Computed values

## stannite Ag₂ZnGeS₄
r2SCAN+rVV10 results
lattice thermal conductivity κ_a at 300 K from r2SCAN BTE calculations: 1.31 W m-1 K-1
r2SCAN lattice thermal conductivity κ_L in the b direction at 300 K from the phonon Boltzmann equation: 1.31 W m-1 K-1
phonon thermal conductivity along the c axis at 300 K from r2SCAN Boltzmann transport calculations: 0.61 W m-1 K-1
MFP below which phonons contribute 50% of κ_lat at 300 K (r²SCAN, BTE): 4.9 nm
directionally averaged lattice thermal conductivity κ_l at 300 K for a monoisotopic composition (Peierls–Boltzmann equation, r2SCAN): 1.09 W m-1 K-1
4-phonon to total scattering rate ratio for heat-carrying modes (phonon BTE, r2SCAN, 300 K): 25.1 %

## GdTb(PO₄)₂ (I4̄m2, no. 119)
DFT-r2SCAN results
remark: without scattering by spins
lattice thermal conductivity κ_a at 300 K from r2SCAN BTE calculations: 13.17 W m-1 K-1
r2SCAN lattice thermal conductivity κ_L in the b direction at 300 K from the phonon Boltzmann equation: 13.17 W m-1 K-1
phonon thermal conductivity along the c axis at 300 K from r2SCAN Boltzmann transport calculations: 17.28 W m-1 K-1
directionally averaged lattice thermal conductivity κ_l at 300 K for a monoisotopic composition (Peierls–Boltzmann equation, r2SCAN): 14.62 W m-1 K-1
LTC in the direction of easiest heat flow at 300 K from the phonon Boltzmann equation at the r2SCAN level: 17.28 W m-1 K-1

## perovskite calcium metastannate
DFT-r2SCAN results
lattice thermal conductivity κ_a at 300 K from r2SCAN BTE calculations: 6.67 W m-1 K-1
r2SCAN lattice thermal conductivity κ_L in the b direction at 300 K from the phonon Boltzmann equation: 7.10 W m-1 K-1
phonon thermal conductivity along the c axis at 300 K from r2SCAN Boltzmann transport calculations: 6.86 W m-1 K-1
MFP below which phonons contribute 50% of κ_lat at 300 K (r²SCAN, BTE): 37.9 nm
directionally averaged lattice thermal conductivity κ_l at 300 K for a monoisotopic composition (Peierls–Boltzmann equation, r2SCAN): 6.94 W m-1 K-1
4-phonon to total scattering rate ratio for heat-carrying modes (phonon BTE, r2SCAN, 300 K): 12.9 %
measured: thermal conductivity 0.0327 W/(cm K), or 3.27 W/(m K) (318.7 K, specimen density 5.08 g/cm3, 0.57% water absorption), thermal conductivity 3.33 W/(m K) (ceramic, 338.6 K, sample density 5.08 g/cm3, water absorption 0.57%, longitudinal heat flow)

## Na6OTe2 (P-3m1)
DFT-r2SCAN results
lattice thermal conductivity κ_a at 300 K from r2SCAN BTE calculations: 0.93 W m-1 K-1
r2SCAN lattice thermal conductivity κ_L in the b direction at 300 K from the phonon Boltzmann equation: 0.93 W m-1 K-1
phonon thermal conductivity along the c axis at 300 K from r2SCAN Boltzmann transport calculations: 1.18 W m-1 K-1
MFP below which phonons contribute 50% of κ_lat at 300 K (r²SCAN, BTE): 6.6 nm
directionally averaged lattice thermal conductivity κ_l at 300 K for a monoisotopic composition (Peierls–Boltzmann equation, r2SCAN): 1.01 W m-1 K-1
4-phonon to total scattering rate ratio for heat-carrying modes (phonon BTE, r2SCAN, 300 K): 20.2 %

## delafossite CuAlO2 (R-3m)
DFT-r2SCAN results
lattice thermal conductivity κ_a at 300 K from r2SCAN BTE calculations: 56.08 W m-1 K-1
r2SCAN lattice thermal conductivity κ_L in the b direction at 300 K from the phonon Boltzmann equation: 56.08 W m-1 K-1
phonon thermal conductivity along the c axis at 300 K from r2SCAN Boltzmann transport calculations: 74.37 W m-1 K-1
MFP below which phonons contribute 50% of κ_lat at 300 K (r²SCAN, BTE): 82.8 nm
directionally averaged lattice thermal conductivity κ_l at 300 K for a monoisotopic composition (Peierls–Boltzmann equation, r2SCAN): 63.08 W m-1 K-1
4-phonon to total scattering rate ratio for heat-carrying modes (phonon BTE, r2SCAN, 300 K): 9.8 %
measured: thermal conductivity 3.5 W/(m K) (delafossite, 298 K, bulk material), thermal conductivity 3.5 W/(m K) (delafossite, 298 K)

## Hf₃N₄ (trihafnium tetranitride) (Fd3̄m, no. 227)
DFT-r2SCAN results
lattice thermal conductivity κ_a at 300 K from r2SCAN BTE calculations: 12.19 W m-1 K-1
r2SCAN lattice thermal conductivity κ_L in the b direction at 300 K from the phonon Boltzmann equation: 12.19 W m-1 K-1
phonon thermal conductivity along the c axis at 300 K from r2SCAN Boltzmann transport calculations: 12.19 W m-1 K-1
MFP below which phonons contribute 50% of κ_lat at 300 K (r²SCAN, BTE): 80.5 nm
directionally averaged lattice thermal conductivity κ_l at 300 K for a monoisotopic composition (Peierls–Boltzmann equation, r2SCAN): 12.29 W m-1 K-1
4-phonon to total scattering rate ratio for heat-carrying modes (phonon BTE, r2SCAN, 300 K): 5.8 %

## topaz-type Al₂GeO₄F₂
DFT-r2SCAN results
lattice thermal conductivity κ_a at 300 K from r2SCAN BTE calculations: 21.84 W m-1 K-1
r2SCAN lattice thermal conductivity κ_L in the b direction at 300 K from the phonon Boltzmann equation: 20.92 W m-1 K-1
phonon thermal conductivity along the c axis at 300 K from r2SCAN Boltzmann transport calculations: 22.31 W m-1 K-1
MFP below which phonons contribute 50% of κ_lat at 300 K (r²SCAN, BTE): 89.1 nm
directionally averaged lattice thermal conductivity κ_l at 300 K for a monoisotopic composition (Peierls–Boltzmann equation, r2SCAN): 22.05 W m-1 K-1
4-phonon to total scattering rate ratio for heat-carrying modes (phonon BTE, r2SCAN, 300 K): 2.4 %

## SrCaLaBiO₆ (Pc, no. 7)
DFT-r2SCAN results
lattice thermal conductivity κ_a at 300 K from r2SCAN BTE calculations: 2.44 W m-1 K-1
r2SCAN lattice thermal conductivity κ_L in the b direction at 300 K from the phonon Boltzmann equation: 2.43 W m-1 K-1
phonon thermal conductivity along the c axis at 300 K from r2SCAN Boltzmann transport calculations: 2.39 W m-1 K-1
MFP below which phonons contribute 50% of κ_lat at 300 K (r²SCAN, BTE): 44.7 nm
directionally averaged lattice thermal conductivity κ_l at 300 K for a monoisotopic composition (Peierls–Boltzmann equation, r2SCAN): 2.43 W m-1 K-1
4-phonon to total scattering rate ratio for heat-carrying modes (phonon BTE, r2SCAN, 300 K): 14.4 %

## K₂HgSnTe₄ (I4̄2m, no. 121)
r2SCAN+rVV10 results
lattice thermal conductivity κ_a at 300 K from r2SCAN BTE calculations: 0.55 W m-1 K-1
r2SCAN lattice thermal conductivity κ_L in the b direction at 300 K from the phonon Boltzmann equation: 0.55 W m-1 K-1
phonon thermal conductivity along the c axis at 300 K from r2SCAN Boltzmann transport calculations: 1.11 W m-1 K-1
MFP below which phonons contribute 50% of κ_lat at 300 K (r²SCAN, BTE): 13.8 nm
directionally averaged lattice thermal conductivity κ_l at 300 K for a monoisotopic composition (Peierls–Boltzmann equation, r2SCAN): 0.74 W m-1 K-1
4-phonon to total scattering rate ratio for heat-carrying modes (phonon BTE, r2SCAN, 300 K): 12.6 %

## MgHg₂Te₃ (Cc, no. 9)
DFT-r2SCAN results
lattice thermal conductivity κ_a at 300 K from r2SCAN BTE calculations: 0.53 W m-1 K-1
r2SCAN lattice thermal conductivity κ_L in the b direction at 300 K from the phonon Boltzmann equation: 0.51 W m-1 K-1
phonon thermal conductivity along the c axis at 300 K from r2SCAN Boltzmann transport calculations: 0.60 W m-1 K-1
MFP below which phonons contribute 50% of κ_lat at 300 K (r²SCAN, BTE): 43.5 nm
directionally averaged lattice thermal conductivity κ_l at 300 K for a monoisotopic composition (Peierls–Boltzmann equation, r2SCAN): 0.54 W m-1 K-1
4-phonon to total scattering rate ratio for heat-carrying modes (phonon BTE, r2SCAN, 300 K): 32.0 %

## KScTe2 (R-3m)
DFT-r2SCAN results
lattice thermal conductivity κ_a at 300 K from r2SCAN BTE calculations: 3.85 W m-1 K-1
r2SCAN lattice thermal conductivity κ_L in the b direction at 300 K from the phonon Boltzmann equation: 3.85 W m-1 K-1
phonon thermal conductivity along the c axis at 300 K from r2SCAN Boltzmann transport calculations: 2.44 W m-1 K-1
MFP below which phonons contribute 50% of κ_lat at 300 K (r²SCAN, BTE): 14.1 nm
directionally averaged lattice thermal conductivity κ_l at 300 K for a monoisotopic composition (Peierls–Boltzmann equation, r2SCAN): 3.45 W m-1 K-1
4-phonon to total scattering rate ratio for heat-carrying modes (phonon BTE, r2SCAN, 300 K): 10.8 %

## CaGeO3 perovskite (Pnma)
DFT-r2SCAN results
lattice thermal conductivity κ_a at 300 K from r2SCAN BTE calculations: 8.86 W m-1 K-1
r2SCAN lattice thermal conductivity κ_L in the b direction at 300 K from the phonon Boltzmann equation: 9.27 W m-1 K-1
phonon thermal conductivity along the c axis at 300 K from r2SCAN Boltzmann transport calculations: 8.38 W m-1 K-1
MFP below which phonons contribute 50% of κ_lat at 300 K (r²SCAN, BTE): 31.8 nm
directionally averaged lattice thermal conductivity κ_l at 300 K for a monoisotopic composition (Peierls–Boltzmann equation, r2SCAN): 8.94 W m-1 K-1
4-phonon to total scattering rate ratio for heat-carrying modes (phonon BTE, r2SCAN, 300 K): 6.5 %

## BeZnGe₂As₄ (I4̄, no. 82)
DFT-r2SCAN results
lattice thermal conductivity κ_a at 300 K from r2SCAN BTE calculations: 28.86 W m-1 K-1
r2SCAN lattice thermal conductivity κ_L in the b direction at 300 K from the phonon Boltzmann equation: 28.86 W m-1 K-1
phonon thermal conductivity along the c axis at 300 K from r2SCAN Boltzmann transport calculations: 25.29 W m-1 K-1
MFP below which phonons contribute 50% of κ_lat at 300 K (r²SCAN, BTE): 290.1 nm
directionally averaged lattice thermal conductivity κ_l at 300 K for a monoisotopic composition (Peierls–Boltzmann equation, r2SCAN): 28.98 W m-1 K-1
4-phonon to total scattering rate ratio for heat-carrying modes (phonon BTE, r2SCAN, 300 K): 7.8 %

## Bi₂In₄Se₉ (P3̄c1, no. 165)
DFT-r2SCAN results
lattice thermal conductivity κ_a at 300 K from r2SCAN BTE calculations: 0.87 W m-1 K-1
r2SCAN lattice thermal conductivity κ_L in the b direction at 300 K from the phonon Boltzmann equation: 0.87 W m-1 K-1
phonon thermal conductivity along the c axis at 300 K from r2SCAN Boltzmann transport calculations: 1.09 W m-1 K-1
MFP below which phonons contribute 50% of κ_lat at 300 K (r²SCAN, BTE): 22.1 nm
directionally averaged lattice thermal conductivity κ_l at 300 K for a monoisotopic composition (Peierls–Boltzmann equation, r2SCAN): 0.95 W m-1 K-1
4-phonon to total scattering rate ratio for heat-carrying modes (phonon BTE, r2SCAN, 300 K): 8.7 %

## orthorhombic Sr2Si (Pnma)
DFT-r2SCAN results
lattice thermal conductivity κ_a at 300 K from r2SCAN BTE calculations: 1.39 W m-1 K-1
r2SCAN lattice thermal conductivity κ_L in the b direction at 300 K from the phonon Boltzmann equation: 1.65 W m-1 K-1
phonon thermal conductivity along the c axis at 300 K from r2SCAN Boltzmann transport calculations: 1.51 W m-1 K-1
MFP below which phonons contribute 50% of κ_lat at 300 K (r²SCAN, BTE): 15.8 nm
directionally averaged lattice thermal conductivity κ_l at 300 K for a monoisotopic composition (Peierls–Boltzmann equation, r2SCAN): 1.53 W m-1 K-1
4-phonon to total scattering rate ratio for heat-carrying modes (phonon BTE, r2SCAN, 300 K): 9.4 %

## ordered Mg₀.₂Cd₀.₈Se (I4̄, no. 82)
r2SCAN+rVV10 results
lattice thermal conductivity κ_a at 300 K from r2SCAN BTE calculations: 4.50 W m-1 K-1
r2SCAN lattice thermal conductivity κ_L in the b direction at 300 K from the phonon Boltzmann equation: 4.50 W m-1 K-1
phonon thermal conductivity along the c axis at 300 K from r2SCAN Boltzmann transport calculations: 3.78 W m-1 K-1
MFP below which phonons contribute 50% of κ_lat at 300 K (r²SCAN, BTE): 173.2 nm
directionally averaged lattice thermal conductivity κ_l at 300 K for a monoisotopic composition (Peierls–Boltzmann equation, r2SCAN): 4.31 W m-1 K-1
4-phonon to total scattering rate ratio for heat-carrying modes (phonon BTE, r2SCAN, 300 K): 22.4 %